compound & symmetry & case & theory & remark & substitution energy [eV] \\
\hline
Hf3Zr3IrSb2 & #157 & point defect Mo_Zr, 1 in 9 & r²SCAN+rVV10 & doubtful: it includes the strain energy of another functional's geometry & 2.03 \\
La3Al2 & P4/mbm & Zr substituting for La (6-fold site), 1 in 18 & DFT (PBEsol) & - & 0.32 \\